{"compound": "monoclinic Fe3Pt4Ni2", "space_group": "C2/m", "method": "PBEsol", "density of states within about 0.2 eV of the Fermi energy [states/eV per atom]": 0.871, "degree of spin polarisation around EF [%]": -37.05, "polycrystalline shear modulus in the Voigt-Reuss-Hill approximation [GPa]": 97.52, "Young's modulus E in the Hill approximation [GPa]": 257.0, "max. atomic spin moment ms [μB]": 3.032, "Poisson's ratio νH in the Hill approximation": 0.318}
{"compound": "orthorhombic Ti3Pt2PdZn2Al", "space_group": "Amm2", "method": "HISS", "density of states within about 0.2 eV of the Fermi energy [states/eV per atom]": 0.436}
{"compound": "Au5In2", "space_group": "C2/c", "system": "(100) surface, 13.1 Å film", "method": "r2SCAN", "remark": "doubtful", "density of states within about 0.2 eV of the Fermi energy [states/eV per atom]": 0.321}
{"compound": "Pd4Si", "system": "slab cut parallel to the (101) plane, ca. 9 Å thick", "method": "PBEsol", "density of states within about 0.2 eV of the Fermi energy [states/eV per atom]": 0.446}
{"compound": "hexagonal Hf6GeAs2", "space_group": "P-62m", "method": "HSE06", "density of states within about 0.2 eV of the Fermi energy [states/eV per atom]": 0.267}
{"compound": "(010)-oriented monoclinic VMo2 surface", "space_group": "P21/m", "system": "film 10.9 angstroms in thickness", "method": "PBEsol", "density of states within about 0.2 eV of the Fermi energy [states/eV per atom]": 0.872}
{"compound": "RuRh2Co", "space_group": "P4/mmm", "method": "LDA", "density of states within about 0.2 eV of the Fermi energy [states/eV per atom]": 1.257, "avg. Fermi velocity vF [10⁵ m/s]": 3.880, "degree of spin polarisation around EF [%]": -13.30, "max. atomic spin moment ms [μB]": 1.396}
{"compound": "(100)-oriented orthorhombic CaZn2GaAl surface", "space_group": "Imm2", "system": "film 10.2 angstroms in thickness", "method": "vdW-DF-cx", "remark": "doubtful", "density of states within about 0.2 eV of the Fermi energy [states/eV per atom]": 0.390}